r2SCAN run on cubic BAs [F-43m], interstitial Ru finished: net atomic charge of Ru from Bader analysis, defect charge state +1 = -0.05 e, net atomic charge of Ru from Bader analysis, defect charge state 0 = -0.06 e, net atomic charge of Ru from Bader analysis, defect charge state -1 = -0.19 e